DFT results

Crystal, Space group, Method, Unit-cell parameter a [angstrom], Lattice parameter c [angstrom], Crystallographic density Dx [g/cm^3], Average nearest-neighbor distance [angstrom]
hafnium titanium molybdenum selenide (HfTi3MoSe10), #156, rev-vdW-DF2, 3.530, 30.19, 6.157, 2.578